Calculated properties

Calculations on CaBiS2Br [C2/m, monoclinic] with r²SCAN+D3(BJ) yield a mean bond length between the Bi site and its 5 nearest neighbours of 2.812 Å.